DFT results

r²SCAN run on ThFeCo4 (P-6m2), (20-21) facet finished: E_surf = 2.0 J/m2
r²SCAN run on Ir3Si2 (P-6m2), (11-23) facet (remark: perhaps lowered by a distortion) finished: E_surf = 0.9 J/m2